Computed values

BLYP run on Ba3Cu4P4 [No. 164], As(P) (3-fold site), 1 in 12 finished: DOS within ~0.4 eV of EF = 0.438 states/eV per atom